First-principles data

Ca4H12Rh3 in Im-3m
functional: r²SCAN
bulk modulus B: 85 GPa